Simulation summary

We ran rev-vdW-DF2 on a two-dimensional structure of CdI2-type iron(II) bromide (2 layers) and found that its mean nearest-neighbor separation is 2.602 Å, its vertical distance between the top and bottom atoms is 9.245 Å and its average spacing between neighboring layers is 6.226 Å. When the (100) surface of Ni$_2$GeSi in Pmn2$_1$ (6.8 Å film) is calculated with PBE, the mean nearest-neighbor separation is 2.297 Å, the extent of the slab's atomic coordinates along the surface normal is 5.211 Å and the closest atom–atom distance is 2.245 Å. When the (10$\bar{1}$0) surface of ZrN (zirconium nitride) in P6$_3$/mmc (5.5 Å film) is calculated with PBE, the mean nearest-neighbor separation is 2.207 Å, the extent of the slab's atomic coordinates along the surface normal is 4.069 Å and the closest atom–atom distance is 2.187 Å. We ran PBEsol on the (100) surface of In4GaSb5 in Imm2 (6.8 Å film) and found that its mean nearest-neighbor separation is 2.750 Å, its extent of the slab's atomic coordinates along the surface normal is 5.202 Å and its closest atom–atom distance is 2.630 Å. When the (010) surface of K$_2$PtS$_2$ in Immm (10.3 Å film) is calculated with LDA, the mean nearest-neighbor separation is 2.628 Å, the extent of the slab's atomic coordinates along the surface normal is 9.703 Å and the closest atom–atom distance is 2.346 Å. When the (001) surface of triclinic ruthenium tetraphosphide (11.6 Å film) is calculated with PBEsol, the mean nearest-neighbor separation is 2.214 Å, the extent of the slab's atomic coordinates along the surface normal is 10.71 Å and the closest atom–atom distance is 2.184 Å. We ran r²SCAN+D3(BJ) on a two-dimensional structure of BiSbSeTe$_2$ in C2/m (2 layers) and found that its mean nearest-neighbor separation is 2.995 Å, its vertical distance between the top and bottom atoms is 17.41 Å and its average spacing between neighboring layers is 10.24 Å. When a two-dimensional structure of Ga$_2$TeSe in P$\bar{3}$m1 (3 layers) is calculated with PBE+D3(BJ), the mean nearest-neighbor separation is 2.518 Å, the vertical distance between the top and bottom atoms is 21.18 Å and the average spacing between neighboring layers is 8.131 Å. When the (10$\bar{1}$0) surface of B4 zinc oxide (11.2 Å film) is calculated with PBEsol, the mean nearest-neighbor separation is 1.918 Å, the extent of the slab's atomic coordinates along the surface normal is 9.379 Å and the closest atom–atom distance is 1.845 Å. We ran LDA on the (010) surface of InAl$_4$As$_4$Sb in Imm2 (6.2 Å film) and found that its mean nearest-neighbor separation is 2.480 Å, its extent of the slab's atomic coordinates along the surface normal is 4.834 Å and its closest atom–atom distance is 2.432 Å. When a two-dimensional structure of ZrSnSTe$_2$Se is calculated with LDA, the mean nearest-neighbor separation is 2.661 Å, the vertical distance between the top and bottom atoms is 3.711 Å, the cell parameter a is 3.736 Å, the lattice constant b is 6.767 Å, the average bond length from Se to its 3 closest atoms is 2.712 Å and the average bond length from Te to its 3 closest atoms is 2.900 Å. When the (10$\bar{1}$0) surface of silver subfluoride (Ag$_2$F) in P$\bar{3}$m1 (7.6 Å film) is calculated with PBEsol, the mean nearest-neighbor separation is 2.349 Å, the extent of the slab's atomic coordinates along the surface normal is 6.311 Å and the closest atom–atom distance is 2.333 Å. We ran PBE on the (100) surface of TiNiSi$_2$ in Pmn2$_1$ (3.8 Å film) and found that its mean nearest-neighbor separation is 2.380 Å, its extent of the slab's atomic coordinates along the surface normal is 2.291 Å and its closest atom–atom distance is 2.293 Å. When the (010) surface of In$_2$GaP$_3$ in Imm2 (18.2 Å film) is calculated with r²SCAN, the mean nearest-neighbor separation is 2.430 Å, the extent of the slab's atomic coordinates along the surface normal is 16.52 Å and the closest atom–atom distance is 2.360 Å. When the (100) surface of WCrSi$_4$ in Cmmm (6.7 Å film) is calculated with PBE (remark: doubtful), the mean nearest-neighbor separation is 2.486 Å, the extent of the slab's atomic coordinates along the surface normal is 4.644 Å and the closest atom–atom distance is 2.423 Å. We ran PBE+D3(BJ) on a two-dimensional structure of CdGeI$_4$ in Pm (2 layers) and found that its mean nearest-neighbor separation is 3.001 Å, its vertical distance between the top and bottom atoms is 10.41 Å and its average spacing between neighboring layers is 6.888 Å. When the (10$\bar{1}$0) surface of Mg$_5$In in P$\bar{6}$2m (9.6 Å film) is calculated with PBE, the mean nearest-neighbor separation is 3.121 Å, the extent of the slab's atomic coordinates along the surface normal is 7.918 Å and the closest atom–atom distance is 3.100 Å. We ran PBEsol on the (11$\bar{2}$0) surface of 15R-zinc sulphide (3.8 Å film) and found that its mean nearest-neighbor separation is 2.237 Å, its extent of the slab's atomic coordinates along the surface normal is 2.236 Å and its closest atom–atom distance is 2.236 Å. We ran PBE on the (100) surface of FeAlF5 in Immm (7.2 Å film) and found that its mean nearest-neighbor separation is 1.820 Å, its extent of the slab's atomic coordinates along the surface normal is 5.784 Å and its closest atom–atom distance is 1.722 Å. We ran PBE on the (010) surface of CoCuSi$_2$ in Pmn2$_1$ (10.4 Å film) and found that its mean nearest-neighbor separation is 2.311 Å, its extent of the slab's atomic coordinates along the surface normal is 9.189 Å and its closest atom–atom distance is 2.248 Å. When the (100) surface of high-temperature tetragonal niobium oxyphosphate (9.7 Å film) is calculated with PBEsol, the mean nearest-neighbor separation is 1.606 Å, the extent of the slab's atomic coordinates along the surface normal is 9.090 Å and the closest atom–atom distance is 1.466 Å. When the (110) surface of Pb$_2$SSe in P4/mmm (8.9 Å film) is calculated with LDA, the mean nearest-neighbor separation is 2.869 Å, the extent of the slab's atomic coordinates along the surface normal is 5.885 Å and the closest atom–atom distance is 2.792 Å. We ran PBEsol on the (111) surface of Al3Ag in Pm-3m (4.7 Å film) and found that its mean nearest-neighbor separation is 2.846 Å, its extent of the slab's atomic coordinates along the surface normal is 2.402 Å and its closest atom–atom distance is 2.843 Å. We ran r²SCAN on the (11-20) surface of LaY3O6 in P3m1 (7.4 Å film) and found that its mean nearest-neighbor separation is 2.198 Å, its extent of the slab's atomic coordinates along the surface normal is 6.008 Å and its closest atom–atom distance is 2.090 Å. When the (001) surface of orthorhombic molybdenum monoboride (9.2 Å film) is calculated with r²SCAN, the mean nearest-neighbor separation is 2.043 Å, the extent of the slab's atomic coordinates along the surface normal is 7.644 Å and the closest atom–atom distance is 1.791 Å. We ran PBEsol on the (11$\bar{2}$0) surface of GaAl$_2$N$_3$ in P3m1 (4.7 Å film) and found that its mean nearest-neighbor separation is 1.831 Å, its extent of the slab's atomic coordinates along the surface normal is 3.289 Å and its closest atom–atom distance is 1.788 Å. We ran PBE on the (010) surface of TiMoGe$_2$ in P$\bar{6}$m2 (6.1 Å film) and found that its mean nearest-neighbor separation is 2.543 Å, its extent of the slab's atomic coordinates along the surface normal is 4.529 Å and its closest atom–atom distance is 2.475 Å. We ran PBEsol on the (11$\bar{2}$0) surface of FeCoSi$_4$ in R$\bar{3}$m (3.8 Å film) (remark: doubtful) and found that its mean nearest-neighbor separation is 2.277 Å, its extent of the slab's atomic coordinates along the surface normal is 2.080 Å and its closest atom–atom distance is 2.272 Å. When the (100) surface of NiFe in C2/m (12.3 Å film) is calculated with PBE, the mean nearest-neighbor separation is 2.456 Å, the extent of the slab's atomic coordinates along the surface normal is 10.20 Å and the closest atom–atom distance is 2.445 Å. We ran PBEsol on the (001) surface of NaSb in P2$_1$/c (16.4 Å film) and found that its mean nearest-neighbor separation is 3.031 Å, its extent of the slab's atomic coordinates along the surface normal is 15.04 Å and its closest atom–atom distance is 2.861 Å. When a sheet of γ-GaSe in R3m (3 layers) is calculated with PBE+D3(BJ), the mean nearest-neighbor separation is 2.468 Å, the vertical distance between the top and bottom atoms is 20.72 Å and the average spacing between neighboring layers is 7.945 Å. We ran PBEsol on a (110) film of LaCu2In (about 7 Å thick, with Pd for the outermost In) and found that its mean nearest-neighbor separation is 2.718 Å, its vertical distance between the top and bottom atoms is 4.958 Å and its nearest-neighbour separation between a substitutional atom and the host film is 2.753 Å.